DFT results

Compound	Symmetry	Case	Method	Calculated band gap [eV]
Y$_{0.375}$Ca$_{0.625}$TiO$_{3}$	#62	statistically disordered mixed crystal	hybrid DFT (HSE06)	0.73